First-principles data

Within r2SCAN+rVV10, PbMnCl6 (R-3m, #166) is found to have a density of 3.90 g/cm^3, a formation energy ΔEcp relative to the most competing phases of 50 meV per atom and an E_coh of 3.04 eV per atom. ZnMn2Cl6 (P42/mnm) was studied in r2SCAN+U, where its density equals 3.21 g/cm^3 and its formation energy ΔEcp relative to the most competing phases equals 43 meV per atom. Within r2SCAN+U, Li2NiF5 (P-1, #2) is found to have a density of 3.37 g/cm^3 and a formation energy ΔEcp relative to the most competing phases of 30 meV per atom. Within r2SCAN+rVV10, NiSiTe (R-3m, #166) is found to have a density of 6.55 g/cm^3, a formation energy ΔEcp relative to the most competing phases of 54 meV per atom, an E_coh of 4.35 eV per atom and a DOS at EF of 0.50 per eV per atom.